Calculated properties

DFT-PBEsol predicts that LiNa3O2 in Pn-3m has a computed band-gap energy of 2.4 eV.